Simulation summary

compound; case; method; remark; highest filled level relative to the polar Pca21 phase's (aligned at the anions) [eV]; lowest empty level relative to the polar Pca21 phase's (aligned at the anions) [eV]
non-polar Pbcn phase of Hf0.5Zr0.5O2 with 3.12% of the cations replaced by Te; stress-free, one quasi-random Zr16Hf15TeO64 cell; HSE06 on r²SCAN+rVV10 geometries; not checked against measurements; 0.01; 0.07